* wurtzite AlN with In on 8.33% of the cation sites and Lu on 8.33% of the cation sites, stress-free, one quasi-random Al40In4Lu4N48 cell, uniform polarization reversal through the layered hexagonal structure: DFT-LDA (remark: not checked against measurements) barrier height for polarization switching 216.2 meV per formula unit, total energy change on polarization reversal with the dopant configuration frozen 4.4 meV per formula unit, switched charge density along c divided by two (P_s) 127.9 μC cm⁻²
* iridium (Ir) [Fm-3m, cubic], cleavage along a (111) plane doped with P at Ir sites, 3.91 P per nm² or 1 per 4 primitive cells of the plane, neutral cell, cut between atomic planes 2.22 Å apart: r2SCAN meta-GGA (remark: not checked against measurements) relaxed cleavage energy (sum over both faces) 4.15 J/m2